Simulation summary

r2SCAN with the gap of HSE06, with independent particles gives NbTa$_{3}$Tl$_{2}$O$_{11}$ (space group C2/c, #15) an Im(ñ) of the film at 532 nm of 0.00 and a refractive index n of the film at 532 nm of 2.59. r2SCAN with the gap of HSE06, with independent particles predicts that Ba2SrTe3 (space group Immm) has an Im(ñ) of the film at 532 nm of 0.00 and a refractive index n of the film at 532 nm of 2.56. r2SCAN with the gap of HSE06, with independent particles predicts that SrTi2SnO6 (space group R3m) has an Im(ñ) of the film at 532 nm of 0.00 and a refractive index n of the film at 532 nm of 2.54. r2SCAN with the gap of HSE06, with independent particles predicts that ZnCaBaTe$_{3}$ (space group Pnma, #62) has an Im(ñ) of the film at 532 nm of 0.00 and a refractive index n of the film at 532 nm of 2.84. r2SCAN with the gap of HSE06, with independent particles gives tetragonal SrTiO3 (space group I4/mcm) an Im(ñ) of the film at 532 nm of 0.00 and a refractive index n of the film at 532 nm of 2.34.